Task: estimate the HSE06 on r²SCAN geometries result for an O atom (bonded to 2 In and 2 Zn; 3.60 Å from the defect) at an O vacancy holding two H (charge 0; as two H on metals; the missing O was bonded to 2 Ga and 1 Zn; nearest metals Zn at 1.7 Å, Ga at 2.0 Å, Ga at 2.7 Å, Zn at 2.8 Å and Zn at 3.5 Å) in low-density non-crystalline InGaZnO₄ (mass density 5.24 g/cm³) (remark: such values missed their lab check; a learned potential made the glass; includes a lasting rearrangement of the glass; the sign means little, as η is near 1).
Answer: C_Q (e²qQ/h) of ¹⁷O -2.53 MHz

Q: What does r²SCAN with semicore states give for an O atom (bonded to 1 In, 2 Ga and 1 Zn at 1.98 to 2.29 Å) in amorphous In-Ga-Zn-O (In:Ga:Zn = 2:2:1) (quenched structure 6, no defects) (remark: such values missed their lab check; a learned potential made the glass)?
A: The C_Q (e²qQ/h) of ¹⁷O is -2.47 MHz.

Task: estimate the DFT-r2SCAN result for an O atom (bonded to 2 Ga and 1 Zn at 1.84 to 1.95 Å) in amorphous In-Ga-Zn-O (In:Ga:Zn = 1:3:2) (quenched structure 1, no defects) (remark: such values missed their lab check; a learned potential made the glass).
Answer: C_Q (e²qQ/h) of ¹⁷O -2.69 MHz and asymmetry parameter η of the electric field gradient tensor 0.55

Task: estimate the LAK on r²SCAN geometries result for an O atom (bonded to 1 In and 3 Ga; 2.70 Å from the defect) at an O vacancy holding one H (charge +1; as H on metal; the missing O was bonded to 3 In and 1 Ga; nearest metals Ga at 1.9 Å, In at 2.2 Å, In at 2.5 Å, In at 2.8 Å and In at 3.2 Å) in In-Ga-O in the amorphous phase (In:Ga at. ratio 1:1) (remark: such values missed their lab check; a learned potential made the glass).
Answer: C_Q (e²qQ/h) of ¹⁷O 2.18 MHz

Task: estimate the HSE06 on r²SCAN geometries result for an O atom (bonded to 2 In and 1 Ga; 3.70 Å from the defect) at an O vacancy holding two H (charge 0; as two H on metals; the missing O was bonded to 1 Ga and 3 Zn; nearest metals Zn at 1.7 Å, Zn at 1.9 Å, Zn at 1.9 Å, Ga at 2.4 Å and In at 3.5 Å) in amorphous In-Ga-Zn-O (In:Ga:Zn = 1:2:1) (remark: such values missed their lab check; a learned potential made the glass; includes a lasting rearrangement of the glass).
Answer: C_Q (e²qQ/h) of ¹⁷O 5.88 MHz

Q: What does HSE06 on r²SCAN geometries give for an O atom (neighbours In at 2.11 Å (which has 6 O), In at 2.12 Å (6 O), In at 2.14 Å (5 O), In at 2.32 Å (6 O); 3.54 Å from the defect) at an O vacancy (charge +2; the missing O was bonded to 3 In; nearest metals In at 1.9 Å, In at 2.2 Å, In at 2.6 Å, In at 3.5 Å and In at 3.7 Å) in amorphous In-Ga-Zn-O (In:Ga:Zn = 10:1:1) (remark: such values missed their lab check; a learned potential made the glass; the structure isn't a minimum in HSE06; includes a lasting rearrangement of the glass)?
A: The C_Q (e²qQ/h) of ¹⁷O is 2.31 MHz and the asymmetry parameter η of the electric field gradient tensor is 0.62.

Q: What does LAK on r²SCAN geometries give for an O atom (bonded to 3 In and 1 Zn; 3.12 Å from the defect) (the higher in coupling of 2 such) at an O vacancy holding one H (charge +1; as H on metal; the missing O was bonded to 3 In and 1 Zn; nearest metals In at 2.0 Å, In at 2.4 Å, In at 2.5 Å, Zn at 2.9 Å and In at 3.4 Å) in amorphous In-Ga-Zn-O (In:Ga:Zn = 5:1:3) (remark: such values missed their lab check; a learned potential made the glass; the structure isn't a minimum in HSE06)?
A: The C_Q (e²qQ/h) of ¹⁷O is 1.34 MHz.

Q: What does HSE06 on r²SCAN geometries give for an O atom (bonded to 4 Zn; 3.24 Å from the defect) at an O vacancy holding two H (charge 0; as two H on metals; the missing O was bonded to 2 Ga and 1 Zn; nearest metals Ga at 1.8 Å, Zn at 1.9 Å, Ga at 2.2 Å, Zn at 3.2 Å and Ga at 3.2 Å) in Ga-Zn-O in the amorphous phase (Ga:Zn at. ratio 1:1) (remark: such values missed their lab check; a learned potential made the glass)?
A: The C_Q (e²qQ/h) of ¹⁷O is 3.09 MHz.